First-principles data

According to r2SCAN+rVV10 with HSE06 band edges, the Hᵢ defect in Sr₂ZnP₂ (space group No. 36) (optimal growth conditions for forming the defect) has an energy of defect formation with the Fermi level at the gap centre of 1.22 eV.

At the r2SCAN with HSE06 band edges level, the F_O defect in TmMoO₄F (space group No. 12) (on the 4i (0.26, 0, 0.45) site) (remark: further charges may be stable) shows a zero-phonon line energy E_ZPL for capture of a hole by the defect with charge 0 of 3.85 eV, an E_rel (h⁺ capture at q = 0) of 1.27 eV, a mean phonon energy ħω for hole capture at q = 0 of 76 meV, a S (Huang–Rhys, lower bound) for h⁺ capture at q = 0 of 16.7, a classical barrier for nonradiative hole capture in charge state 0 of 1.31 eV and a vertical emission energy for radiative hole capture by the 0 state of 2.58 eV.

According to r2SCAN with HSE06 band edges, the V_Na defect in NaLi₃SiO₄ (space group No. 88) (optimal growth conditions for forming the defect) (remark: further charges may be stable) has a ΔEf(q = 0) with the Fermi energy at the VBM of 1.37 eV and a ΔEf(q = -1) with the Fermi energy at the VBM of 3.10 eV.

At the r2SCAN with HSE06 band edges level, the Cr_Sc defect in Lu₃ScO₆ (space group No. 148) (site 3a: 0 0 0) (remark: Its formation energy is below zero at every Fermi level, so either the crystal takes up this defect in bulk, or a competing phase that would limit it isn't listed) shows an emission linewidth at 300 K for electron capture by the +1 charge state of 0.62 eV.

At the r2SCAN with HSE06 band edges level, In on Cd's site in CdGaON (space group Pca21) shows an E(1+/0) - E_VBM of 1.63 eV and an E_CBM - E(1+/0) of 0.02 eV.

At the HSE06 level, a (101̄4)-oriented surface of Ba₄Ir₃TaO₁₂ (space group No. 166) (outermost layer a half layer of Ba₂O₂, subsurface Ir, from the bulk band edges) shows an ionisation energy of 3.72 eV.

At the r2SCAN+rVV10 level, FeVTe₂ (space group No. 53) shows an exfoliation energy (E_exf) of 21.3 meV/Å², an E_exf per atom of 69 meV/atom, a work function W of the 2D sheet of 4.64 eV, a M_tot (monolayer) of 0.99 μB per formula unit and a layer thickness d (between outermost atomic centres) of 4.50 Å.

According to r²SCAN, a (101̄1)-oriented surface of In₆MoO₁₂ (space group No. 148) (outermost layer InO₂, subsurface In) has an out-of-plane displacement of outer indium atoms (positive away from the slab centre) of -0.22 Å.